Calculations on ordered Mg0.8Zn0.2Se (Cmc21) with HSE06 yield a calculated band gap of 3.38 eV.